Computed values

Calculations on SrCuSbS$_{3}$ (space group P2$_{1}$/m, no. 11) with DFT (r2SCAN) yield a mean Bader basin volume V$_{Bader}$ of Sr of 18.9 Å³, a mean Bader basin volume V$_{Bader}$ of Cu of 12.7 Å³, a mean Bader basin volume V$_{Bader}$ of Sb of 19.6 Å³ and a mean Bader basin volume V$_{Bader}$ of S of 28.4 Å³.